DFT results

crystal & system & theory & remark & migration barrier of the pair of substitutional Mo and a vacancy on Ir sites (along [-101]) [eV] & migration barrier of the pair of substitutional Mo and a vacancy on Ir sites (along [1-21]) [eV] \\
\hline
Mo diffusion along the coincidence interface of Ir(111) with O-terminated α-quartz SiO2(0001) & matched at 13:4 surface cells, rotated by 13.9°, SiO2 strained by -0.4% and -0.4% & r²SCAN & this method missed its lab check; an idealized interface & 2.92 & 2.92 \\